{"compound": "Sc3In3SnSe8 (scandium indium tin selenide)", "space_group": "R-3m", "system": "4 GPa", "method": "PET-MAD-S 1.6 (machine-learned potential)", "cell volume per atom [Å^3/atom]": 24.2}
{"compound": "WInO4 (tungsten indium oxide)", "space_group": "Cmmm", "method": "AM05", "remark": "doubtful: it includes the strain energy of another functional's geometry", "formation enthalpy [eV per atom]": -1.80}